Relaxed structures from a DFT study of the reaction N2H4 → NHNH2* + H* (dissociative adsorption) on bare anatase TiO2(101)

They can include metastable forms, forms that only their symmetry keeps from distorting, and reference structures, such as a clean host or a free molecule. Many lattices were held, and may come from another functional. Learned potentials proposed many of the starting structures, and made any amorphous part.

A slab (4 H, 2 N, 96 O and 48 Ti atoms), relaxed in r2SCAN+rVV10 with the first 36 atoms held:
150
Lattice="11.3252 0 0 0 10.2475 0 0 0 27.5" pbc="T T F"
O 3.773 1.525 6
O 7.548 1.525 6
O 11.323 1.525 6
O 1.885 6.649 6
O 5.661 6.649 6
O 9.436 6.649 6
O 1.886 3.627 6.66
O 5.661 3.627 6.66
O 9.436 3.627 6.66
O 3.773 8.751 6.66
O 7.548 8.751 6.66
O 11.323 8.751 6.66
Ti 3.774 3.12 6.878
Ti 7.549 3.12 6.878
Ti 11.324 3.12 6.878
Ti 1.886 8.243 6.878
Ti 5.661 8.243 6.878
Ti 9.436 8.243 6.878
Ti 3.773 0.345 7.408
Ti 7.548 0.345 7.408
Ti 11.323 0.345 7.408
O 3.773 5.083 7.402
O 7.548 5.083 7.402
O 11.323 5.083 7.402
Ti 1.885 5.469 7.408
Ti 5.66 5.469 7.408
Ti 9.435 5.469 7.408
O 1.886 10.207 7.402
O 5.661 10.207 7.402
O 9.436 10.207 7.402
O 3.773 2.171 8.378
O 7.549 2.171 8.378
O 11.324 2.171 8.378
O 1.886 7.295 8.378
O 5.661 7.295 8.378
O 9.436 7.295 8.378
O 9.436 5.043 9.447
O 1.886 5.045 9.451
O 5.661 5.045 9.452
O 0.001 10.162 9.452
O 3.773 10.158 9.466
O 7.546 10.162 9.451
Ti 3.774 1.641 10.318
Ti 7.548 1.671 10.321
Ti 11.324 1.671 10.322
Ti 1.889 6.8 10.317
Ti 5.659 6.8 10.319
Ti 9.436 6.798 10.32
O 1.888 2.067 10.371
O 5.66 2.067 10.371
O 9.436 2.069 10.367
O -0.001 7.196 10.371
O 3.773 7.196 10.378
O 7.548 7.197 10.371
O -0.001 3.565 10.935
O 3.774 3.566 10.935
O 7.548 3.565 10.936
O 9.436 8.69 10.949
Ti 1.894 3.943 10.982
Ti 5.653 3.945 10.984
Ti 9.436 3.95 10.981
O 1.886 8.688 10.956
O 5.66 8.688 10.955
Ti 0 9.077 10.994
Ti 7.548 9.077 10.994
Ti 3.773 9.066 11.051
O 7.55 0.612 11.843
O 11.323 0.611 11.843
O 1.893 5.738 11.847
O 5.653 5.739 11.847
O 9.435 5.734 11.839
O 3.774 0.61 11.855
O 1.888 3.537 12.947
O 9.436 3.533 12.948
O 5.661 3.539 12.95
O 3.773 8.649 13.01
O 0.005 8.657 12.966
O 7.542 8.658 12.964
Ti 3.774 0.139 13.824
Ti 7.549 0.195 13.815
Ti 11.323 0.192 13.816
Ti 1.892 5.337 13.785
Ti 5.656 5.336 13.79
Ti 9.436 5.321 13.801
O 1.888 0.571 13.858
O 5.659 0.573 13.858
O 9.437 0.573 13.859
O 0.002 5.706 13.862
O 3.773 5.709 13.893
O 7.545 5.707 13.864
O -0.001 2.073 14.419
O 3.773 2.076 14.42
O 7.548 2.073 14.421
Ti 1.899 2.457 14.45
O 9.436 7.202 14.413
Ti 5.647 2.459 14.455
Ti 9.436 2.475 14.468
O 1.885 7.192 14.469
O 5.662 7.194 14.469
Ti 7.549 7.602 14.488
Ti 11.323 7.599 14.489
Ti 3.773 7.566 14.656
O 1.893 4.222 15.336
O 5.648 4.226 15.339
O 9.437 4.227 15.335
O 0.007 9.36 15.36
O 3.774 9.378 15.398
O 7.544 9.363 15.357
O 1.883 1.981 16.408
O 5.661 1.986 16.408
O 9.438 1.977 16.42
O 7.594 7.127 16.427
O 11.279 7.12 16.432
O 3.77 7.139 16.533
Ti 1.877 3.854 17.291
Ti 5.664 3.873 17.303
O 7.558 4.196 17.346
Ti 9.435 3.8 17.375
O 3.764 4.223 17.419
O 11.312 4.196 17.351
Ti 0.005 8.946 17.4
Ti 3.783 8.888 17.425
Ti 7.547 8.946 17.401
O 1.894 9.333 17.432
O 5.662 9.342 17.418
O 9.438 9.334 17.407
Ti 1.901 1.047 17.909
Ti 9.438 1.036 17.921
Ti 5.653 1.056 17.907
Ti 7.559 6.163 17.914
Ti 11.29 6.164 17.924
O 0.006 0.546 18.15
O 1.831 5.658 18.101
O 5.71 5.666 18.085
O 7.546 0.546 18.153
O 3.778 0.569 18.17
O 9.432 5.629 18.183
Ti 3.731 6.113 18.268
O 9.435 2.637 18.799
O 1.904 2.669 18.79
O 5.657 2.675 18.792
O 7.544 7.76 18.805
O 11.317 7.762 18.806
O 3.8 7.812 18.912
H 2.968 3.468 19.837
H 4.624 3.413 19.939
N 3.779 5.319 20.135
N 3.783 3.895 20.348
H 4.471 5.72 20.762
H 3.681 3.668 21.337

A slab (4 H, 2 N, 96 O and 48 Ti atoms), relaxed in r2SCAN+rVV10 with the first 36 atoms held:
150
Lattice="11.3252 0 0 0 10.2475 0 0 0 27.5" pbc="T T F"
O 3.773 1.525 6
O 7.548 1.525 6
O 11.323 1.525 6
O 1.885 6.649 6
O 5.661 6.649 6
O 9.436 6.649 6
O 1.886 3.627 6.66
O 5.661 3.627 6.66
O 9.436 3.627 6.66
O 3.773 8.751 6.66
O 7.548 8.751 6.66
O 11.323 8.751 6.66
Ti 3.774 3.12 6.878
Ti 7.549 3.12 6.878
Ti 11.324 3.12 6.878
Ti 1.886 8.243 6.878
Ti 5.661 8.243 6.878
Ti 9.436 8.243 6.878
Ti 3.773 0.345 7.408
Ti 7.548 0.345 7.408
Ti 11.323 0.345 7.408
O 3.773 5.083 7.402
O 7.548 5.083 7.402
O 11.323 5.083 7.402
Ti 1.885 5.469 7.408
Ti 5.66 5.469 7.408
Ti 9.435 5.469 7.408
O 1.886 10.207 7.402
O 5.661 10.207 7.402
O 9.436 10.207 7.402
O 3.773 2.171 8.378
O 7.549 2.171 8.378
O 11.324 2.171 8.378
O 1.886 7.295 8.378
O 5.661 7.295 8.378
O 9.436 7.295 8.378
O 1.885 5.045 9.448
O 5.663 5.045 9.449
O 9.436 5.042 9.448
O 0 10.161 9.453
O 3.774 10.157 9.469
O 7.547 10.16 9.454
Ti 3.777 1.631 10.315
Ti 7.546 1.668 10.322
Ti 11.323 1.669 10.322
Ti 1.891 6.806 10.309
Ti 5.66 6.798 10.318
Ti 9.437 6.797 10.319
O 1.887 2.065 10.368
O 5.66 2.064 10.37
O 9.436 2.067 10.369
O 0 7.195 10.372
O 3.773 7.196 10.378
O 7.548 7.196 10.372
O -0.001 3.563 10.935
O 3.774 3.567 10.927
O 7.548 3.563 10.935
Ti 1.897 3.936 10.972
Ti 5.65 3.944 10.98
Ti 9.435 3.947 10.981
O 1.885 8.686 10.957
O 5.662 8.687 10.959
O 9.437 8.689 10.951
Ti 7.547 9.077 10.998
Ti 11.323 9.077 10.995
Ti 3.774 9.061 11.071
O -0.001 0.61 11.846
O 7.55 0.609 11.847
O 1.896 5.737 11.841
O 5.651 5.736 11.843
O 9.436 5.734 11.839
O 3.771 0.614 11.859
O 1.893 3.533 12.944
O 5.653 3.533 12.944
O 9.436 3.533 12.95
O 0 8.655 12.971
O 3.775 8.65 13.009
O 7.547 8.653 12.974
Ti 3.779 0.128 13.827
Ti 7.544 0.192 13.821
Ti 11.316 0.192 13.82
Ti 5.66 5.331 13.792
Ti 9.436 5.326 13.799
Ti 1.896 5.356 13.753
O 0 5.718 13.85
O 1.886 0.572 13.869
O 5.659 0.57 13.863
O 9.435 0.574 13.863
O 3.772 5.697 13.906
O 7.55 5.717 13.852
O 3.771 2.08 14.433
O 7.549 2.071 14.422
O 11.323 2.07 14.425
Ti 1.898 2.449 14.44
O 9.436 7.198 14.446
Ti 5.645 2.467 14.457
Ti 9.431 2.477 14.467
O 1.887 7.192 14.465
O 5.662 7.19 14.473
Ti 7.546 7.6 14.499
Ti 11.322 7.6 14.493
Ti 3.778 7.554 14.7
O 1.852 4.235 15.322
O 5.694 4.224 15.324
O 9.435 4.232 15.334
O 3.778 9.375 15.398
O 7.546 9.36 15.369
O 11.32 9.361 15.365
O 1.881 2.009 16.436
O 5.664 1.988 16.414
O 9.439 1.989 16.426
O 7.561 7.119 16.449
O 11.312 7.124 16.443
O 3.776 7.137 16.544
Ti 1.933 3.931 17.214
Ti 5.668 3.85 17.322
O 11.32 4.227 17.34
O 3.773 4.257 17.258
Ti 9.45 3.821 17.369
O 7.558 4.222 17.353
Ti 3.785 8.878 17.443
Ti 7.537 8.955 17.412
Ti 11.316 8.955 17.407
O 5.662 9.338 17.446
O 9.442 9.343 17.42
O 1.883 9.383 17.403
Ti 1.91 1.023 17.899
Ti 5.644 1.07 17.925
Ti 9.435 1.055 17.931
Ti 7.565 6.17 17.945
Ti 11.306 6.167 17.932
O 0.01 0.561 18.169
O 3.769 0.576 18.17
O 7.547 0.561 18.155
O 1.85 5.632 18.192
O 5.698 5.649 18.194
O 9.441 5.652 18.188
Ti 3.803 6.076 18.359
O 1.945 2.705 18.828
O 5.629 2.69 18.776
O 9.451 2.66 18.798
O 0.011 7.771 18.815
O 7.56 7.773 18.82
O 3.725 7.842 18.913
H 2.229 3.267 19.675
N 3.808 5.049 20.027
H 4.598 4.413 20.121
N 2.684 4.398 20.633
H 1.935 5.085 20.676
H 2.911 4.165 21.599

A slab (4 H, 2 N, 96 O and 48 Ti atoms), relaxed in r2SCAN+rVV10 with the first 36 atoms held:
150
Lattice="11.3252 0 0 0 10.2475 0 0 0 27.5" pbc="T T F"
O 3.773 1.525 6
O 7.548 1.525 6
O 11.323 1.525 6
O 1.885 6.649 6
O 5.661 6.649 6
O 9.436 6.649 6
O 1.886 3.627 6.66
O 5.661 3.627 6.66
O 9.436 3.627 6.66
O 3.773 8.751 6.66
O 7.548 8.751 6.66
O 11.323 8.751 6.66
Ti 3.774 3.12 6.878
Ti 7.549 3.12 6.878
Ti 11.324 3.12 6.878
Ti 1.886 8.243 6.878
Ti 5.661 8.243 6.878
Ti 9.436 8.243 6.878
Ti 3.773 0.345 7.408
Ti 7.548 0.345 7.408
Ti 11.323 0.345 7.408
O 3.773 5.083 7.402
O 7.548 5.083 7.402
O 11.323 5.083 7.402
Ti 1.885 5.469 7.408
Ti 5.66 5.469 7.408
Ti 9.435 5.469 7.408
O 1.886 10.207 7.402
O 5.661 10.207 7.402
O 9.436 10.207 7.402
O 3.773 2.171 8.378
O 7.549 2.171 8.378
O 11.324 2.171 8.378
O 1.886 7.295 8.378
O 5.661 7.295 8.378
O 9.436 7.295 8.378
O 7.549 10.168 9.446
O 1.886 5.034 9.468
O 5.658 5.04 9.452
O 9.438 5.04 9.452
O 3.774 10.169 9.453
O 11.324 10.169 9.453
Ti 3.774 1.674 10.32
Ti 7.549 1.674 10.32
Ti 11.323 1.673 10.321
Ti 1.886 6.774 10.308
Ti 5.661 6.795 10.321
Ti 9.438 6.795 10.321
O 1.885 2.074 10.377
O 5.66 2.073 10.372
O 9.437 2.074 10.373
O 0.002 7.192 10.373
O 3.771 7.192 10.374
O 7.549 7.195 10.367
O 7.548 3.567 10.95
O 1.886 8.691 10.935
O 5.66 8.692 10.934
O 9.439 8.692 10.935
O 3.772 3.565 10.956
O 11.324 3.566 10.956
Ti 1.885 3.932 11.046
Ti 5.66 3.954 10.997
Ti 9.436 3.955 10.997
Ti 0.006 9.072 10.991
Ti 3.767 9.072 10.99
Ti 7.549 9.073 10.983
O 0.01 0.618 11.848
O 3.761 0.62 11.849
O 7.548 0.612 11.838
O 5.666 5.737 11.843
O 9.437 5.739 11.843
O 1.887 5.734 11.852
O 7.55 8.66 12.947
O 1.884 3.527 13.021
O 5.646 3.537 12.968
O 9.445 3.54 12.965
O 0 8.668 12.955
O 3.775 8.669 12.952
Ti 3.773 0.213 13.802
Ti 7.548 0.201 13.801
Ti 11.321 0.209 13.803
Ti 1.889 5.294 13.774
Ti 5.664 5.324 13.814
Ti 9.44 5.324 13.815
O 1.885 0.601 13.908
O 5.655 0.59 13.863
O 9.439 0.588 13.864
O 0.006 5.702 13.862
O 3.773 5.706 13.852
O 7.551 5.703 13.859
O 7.547 2.085 14.406
O 1.889 7.209 14.416
O 5.663 7.204 14.422
O 9.441 7.204 14.424
O 3.771 2.071 14.502
O 11.32 2.076 14.477
Ti 5.662 2.483 14.497
Ti 9.431 2.484 14.495
Ti 0.013 7.595 14.473
Ti 3.764 7.593 14.464
Ti 7.551 7.604 14.471
Ti 1.879 2.43 14.663
O 0.014 9.356 15.342
O 3.762 9.355 15.338
O 7.55 9.357 15.33
O 5.656 4.247 15.358
O 9.443 4.248 15.355
O 1.907 4.288 15.394
O 5.729 2.009 16.436
O 9.379 2.013 16.428
O 0.007 7.117 16.419
O 3.781 7.116 16.411
O 7.553 7.104 16.424
O 1.838 2.089 16.581
Ti 1.89 3.868 17.277
Ti 3.82 8.977 17.327
Ti 11.297 8.984 17.343
O 5.687 9.324 17.33
O 9.419 9.32 17.335
Ti 5.665 3.832 17.398
Ti 9.448 3.831 17.401
O 0.007 4.235 17.408
O 3.776 4.234 17.415
O 7.552 4.218 17.407
Ti 7.556 8.925 17.38
O 1.897 9.375 17.441
Ti 5.699 1.049 17.931
Ti 9.421 1.049 17.921
Ti 0.007 6.202 17.935
Ti 3.778 6.2 17.927
Ti 7.554 6.166 17.929
O 3.856 0.538 18.095
O 11.253 0.548 18.069
O 7.553 0.506 18.195
O 1.894 5.71 18.166
O 5.665 5.674 18.163
O 9.442 5.674 18.162
Ti 1.91 0.878 18.281
O 5.645 2.653 18.809
O 9.451 2.652 18.803
O 3.801 7.81 18.781
O 7.553 7.768 18.801
O 11.303 7.811 18.788
O 1.935 2.796 18.956
H 2.482 3.012 19.717
N 1.825 0.497 20.138
H 2.662 8.938 20.167
H 1.07 8.931 20.541
N 1.942 9.445 20.679
H 1.469 1.133 20.844

A slab (4 H, 2 N, 96 O and 48 Ti atoms), relaxed in r2SCAN+rVV10 with the first 36 atoms held:
150
Lattice="11.3252 0 0 0 10.2475 0 0 0 27.5" pbc="T T F"
O 3.773 1.525 6
O 7.548 1.525 6
O 11.323 1.525 6
O 1.886 6.649 6
O 5.661 6.649 6
O 9.436 6.649 6
O 1.886 3.627 6.66
O 5.661 3.627 6.66
O 9.436 3.627 6.66
O 3.773 8.751 6.66
O 7.548 8.751 6.66
O 11.323 8.751 6.66
Ti 3.774 3.12 6.878
Ti 7.549 3.12 6.878
Ti 11.324 3.12 6.878
Ti 1.886 8.243 6.878
Ti 5.661 8.243 6.878
Ti 9.436 8.243 6.878
Ti 3.773 0.345 7.408
Ti 7.548 0.345 7.408
Ti 11.323 0.345 7.408
O 3.773 5.083 7.402
O 7.548 5.083 7.402
O 11.324 5.083 7.402
Ti 1.885 5.469 7.408
Ti 5.66 5.469 7.408
Ti 9.435 5.469 7.408
O 1.886 10.207 7.402
O 5.661 10.207 7.402
O 9.436 10.207 7.402
O 3.774 2.171 8.378
O 7.549 2.171 8.378
O 11.324 2.171 8.378
O 1.886 7.295 8.378
O 5.661 7.295 8.378
O 9.436 7.295 8.378
O 7.549 10.167 9.448
O 11.322 10.169 9.45
O 1.886 5.033 9.47
O 5.659 5.037 9.453
O 9.438 5.037 9.453
O 3.775 10.169 9.45
Ti 3.775 1.675 10.318
Ti 7.549 1.674 10.319
Ti 11.322 1.674 10.317
Ti 1.888 6.762 10.302
Ti 5.661 6.795 10.322
Ti 9.439 6.795 10.322
O 1.886 2.076 10.375
O 5.661 2.073 10.37
O 9.437 2.073 10.371
O 0.002 7.188 10.37
O 3.771 7.189 10.371
O 7.549 7.193 10.367
O 1.886 8.69 10.927
O 5.66 8.688 10.936
O 9.439 8.688 10.936
O 3.774 3.563 10.962
O 7.549 3.565 10.954
O 11.323 3.563 10.962
Ti 5.661 3.954 10.998
Ti 9.436 3.954 10.997
Ti 0.009 9.067 10.984
Ti 3.763 9.07 10.985
Ti 7.548 9.073 10.984
Ti 1.886 3.923 11.065
O 0.015 0.617 11.844
O 3.757 0.618 11.844
O 7.549 0.614 11.838
O 5.663 5.734 11.844
O 9.437 5.735 11.844
O 1.887 5.736 11.856
O 0.005 8.665 12.944
O 3.77 8.667 12.945
O 7.551 8.663 12.949
O 1.885 3.527 13.02
O 5.655 3.532 12.975
O 9.438 3.533 12.974
Ti 3.777 0.214 13.794
Ti 7.546 0.209 13.8
Ti 11.317 0.215 13.789
O 5.66 0.603 13.847
O 9.436 0.602 13.848
Ti 1.89 5.284 13.768
Ti 5.666 5.322 13.818
Ti 9.438 5.321 13.82
O 1.885 0.588 13.923
O 0.005 5.698 13.863
O 3.773 5.701 13.859
O 7.551 5.703 13.86
O 1.888 7.212 14.416
O 5.664 7.2 14.418
O 9.438 7.2 14.417
O 3.772 2.071 14.495
O 7.548 2.079 14.455
O 11.323 2.073 14.483
Ti 5.659 2.486 14.506
Ti 9.432 2.485 14.503
Ti 0.012 7.593 14.457
Ti 3.763 7.594 14.458
Ti 7.55 7.606 14.47
Ti 1.882 2.405 14.707
O 3.807 9.359 15.323
O 7.549 9.364 15.331
O 11.291 9.358 15.321
O 5.666 4.246 15.364
O 9.435 4.246 15.364
O 1.898 4.279 15.394
O 0.001 7.128 16.41
O 3.779 7.13 16.409
O 7.553 7.124 16.423
O 5.674 2.008 16.456
O 9.431 2.005 16.452
O 1.863 2.079 16.6
Ti 1.895 3.875 17.264
Ti 0.017 8.998 17.306
Ti 3.76 9.002 17.316
O 1.885 9.391 17.273
O 5.67 9.366 17.344
O 9.43 9.366 17.339
Ti 5.662 3.843 17.412
Ti 9.451 3.842 17.414
O 7.554 4.229 17.417
O 0.002 4.254 17.4
O 3.78 4.255 17.403
Ti 7.549 8.962 17.373
Ti 9.424 1.051 17.945
Ti 0.009 6.214 17.925
Ti 3.775 6.218 17.923
Ti 7.554 6.189 17.929
Ti 5.668 1.056 17.953
O 3.81 0.527 18.216
O 7.551 0.544 18.193
O 11.289 0.516 18.231
O 1.891 5.711 18.166
O 5.665 5.695 18.167
O 9.444 5.691 18.17
Ti 1.883 0.881 18.464
O 5.648 2.669 18.824
O 9.459 2.662 18.823
O 0.022 7.829 18.78
O 3.754 7.83 18.778
O 7.554 7.797 18.794
O 1.915 2.827 18.935
H 2.181 3.077 19.824
N 1.883 9.71 20.012
H 1.05 9.124 20.062
H 2.742 9.21 20.22
N 1.845 0.795 20.427
H 0.954 1.006 20.874
